First-principles data

Compound; Space group; System; Functional; Remark; Result; experiment
half-Heusler HfPtGe; #216; -; r2SCANh; -; calculated E_g^dir 2.079 eV; -
cubic HfFeIrIn; #216; +1.2% biaxial strain in the (110) plane; HSE; doubtful; calculated E_g^dir 0.684 eV; -
orthorhombic ordered Sn0.125Ge0.625Si0.25; #35; +1.5% biaxial strain in the (001) plane; HISS+SOC; -; "calculated E_g^dir 0.703 eV; E_strained − E_unstrained 4.779 meV atom⁻¹; avg. in-plane stress (+ = tension) 2.181 GPa"; -
rhombohedral KLi2As; #160; on the lattice of KLi2P; HSE; -; calculated E_g^dir 0.854 eV; -
rhombohedral In3PO7; #160; -; GGA-PBEsol; -; calculated E_g^dir 2.038 eV; -
orthorhombic ordered Ga0.75Al0.25P0.25As0.75; #25; -1.5% biaxial strain in the (001) plane; GGA-PBEsol; -; calculated E_g^dir 1.014 eV; -
InGaBP3; P3m1; -; HSE; -; calculated E_g^dir 0.919 eV; -
tetragonal Zn2InPN4; #82; -; optB86b-vdW+U; -; calculated E_g^dir 2.101 eV; -
Mo4S5Se3; P3m1; -; HSE06+D3(BJ); -; calculated E_g^dir 1.111 eV; -
monoclinic CaHfGeO5; #15; +3% biaxial strain in the (001) plane; RS-DDH+SOC; -; calculated E_g^dir 6.348 eV; -
MgCd2Te3; Cmc21; -; DSH; -; calculated E_g^dir 2.581 eV; -
chalcopyrite AgAlS2; -; -; PBE0; -; calculated E_g^dir 3.850 eV; band gap = 3.13 eV (chalcopyrite)
orthorhombic OsTeSe; #31; -; GW (G0W0 from HSE06); -; calculated E_g^dir 1.245 eV; -
GeSi5N8; F-43m; +0.8% uniaxial strain along [111]; RS-DDH; -; calculated E_g^dir 5.145 eV; -
tetragonal TlCuS; #129; -; HSE; -; calculated E_g^dir 1.572 eV; -
orthorhombic Sr2OI2; #72; -; HSE; -; calculated E_g^dir 4.436 eV; -
trigonal InAl2P2As; #156; +4.5% biaxial strain in the (10-10) plane, other dimensions held; r²SCAN; -; calculated E_g^dir 0.857 eV; -
rhombohedral BaHgS2; #166; -; GW (G0W0 from r2SCAN); -; calculated E_g^dir 4.858 eV; -
cubic MgTiRhGa; #216; -; GGA-PBEsol; -; calculated E_g^dir 1.306 eV; -
orthorhombic Ga2AlNP2; #44; at 2 GPa; HSE; -; calculated E_g^dir 1.227 eV; -
trigonal ZrPd2O6; #162; -1% uniaxial strain along [1-100]; mBJ; -; calculated E_g^dir 2.171 eV; -
triclinic CaBO3; #1; -; DD-PBE0+SOC; -; calculated E_g^dir 8.733 eV; -
monoclinic Ca3WO6; #12; +3% uniaxial strain along [100]; r²SCAN; -; calculated E_g^dir 3.515 eV; -
NaRbS; P42/mmc; -; HSE; -; calculated E_g^dir 2.800 eV; -